First-principles data

1. Cmcm ZrSi2(010) on P-1 CaGe2O5(010): r2SCAN+rVV10 with HSE06 band edges (remark: this method failed a lab check: a barrier's change between two metals on one substrate) Schottky barrier Φn 0.406 eV, Schottky barrier Φp 4.26 eV
2. Ru/Ge (111) metal-semiconductor junction: r²SCAN interface energy per unit area 0.877 J/m^2
3. ZrTe3 (001) on CaPtO3 (010): r2SCAN+rVV10 with HSE06 band edges (remark: this method failed a lab check: a barrier's change between two metals on one substrate) Schottky barrier Φn 2.08 eV, Schottky barrier Φp 1.03 eV
4. Nb2O5 (111) deposited on BaNiF6 (10-10): r2SCAN+rVV10 work of separation W_sep 0.636 J/m^2, closest atomic contact across the interface 2.25 angstrom, interfacial dipole 0.232 eV
5. Ta3Si/a-ZrO2 gate stack: r2SCAN with HSE06 band edges (remark: a learned potential made the glass; doubtful) Schottky barrier Φp 3.87 eV
6. Fd-3m Si(111) on I4/mmm Bi2O2Se(101): r2SCAN+rVV10 closest atomic contact across the interface 1.66 angstrom
7. SnO (001) deposited on BaO (100), fit 2: r2SCAN+rVV10 work of separation W_sep 0.271 J/m^2, closest atomic contact across the interface 3.72 angstrom, interfacial dipole 0.503 eV
8. NbW on amorphous HfO2: r2SCAN with HSE06 band edges (remark: a learned potential made the glass; doubtful) Schottky barrier Φp 4.09 eV
9. Al (100) on AgLaOS (102): r2SCAN+rVV10 with HSE06 band edges (remark: this method failed a lab check: a barrier's change between two metals on one substrate) Schottky barrier Φn 0.663 eV, Schottky barrier Φp 1.73 eV
10. LaCuO2 (01-12)/BaCu4S3 (011) stack: r2SCAN+rVV10 with HSE06 band edges VBM of LaCuO2 relative to BaCu4S3 -1.26 eV, CBM of LaCuO2 relative to BaCu4S3 1.69 eV
11. orthorhombic Au5Pd6As (Immm, #71): r²SCAN formation energy from the elements -0.19 eV/atom
12. rhombohedral CuAlO2 (01-12) deposited on TiS3 (001): r2SCAN+rVV10 work of separation W_sep 0.427 J/m^2, closest atomic contact across the interface 2.87 angstrom, interfacial dipole -0.205 eV
13. BiOF (001)/Ca3BN3 (110) stack: r2SCAN+rVV10 with HSE06 band edges VBM of BiOF relative to Ca3BN3 -3.20 eV, CBM of BiOF relative to Ca3BN3 -0.287 eV
14. CuSe2 (101) deposited on InGaAs2 (100) [zincblende (110)], fit 2: r2SCAN+rVV10 closest atomic contact across the interface 2.46 angstrom, interfacial dipole 0.556 eV
15. Ti5Si4 (100) deposited on NaHoS2 (0001): r2SCAN+rVV10 closest atomic contact across the interface 2.60 angstrom, interfacial dipole 2.67 eV
16. Pm-3m CsPbBr3(110) on F-43m NbRuSb(110): r2SCAN+rVV10 work of separation W_sep 1.13 J/m^2, closest atomic contact across the interface 2.58 angstrom, interfacial dipole 0.557 eV